Simulation summary

compound & symmetry & case & method & remark & isotropic ¹⁹³Ir hyperfine coupling a [MHz] \\
\hline
β-Ga2O3 & C2/m & Ir on Ga's site, charge +1, spin 1/2, on the Ga site with 6 O at a mean 2.00 Å, about Cs symmetry, nucleus: Ir with 6 O at 1.95 to 2.04 Å, part of the defect and with the most spin & hybrid DFT (HSE06) & transition-metal guests' couplings missed their lab check; much of the isotropic part may be the PAW potential's error; the PAW potential made test molecules' isotropic parts too large; the orbital term is left out, and may be large; the isotropic part lacks core polarization; in a test radical the isotropic part was over 25% off the all-electron value & -68.0 \\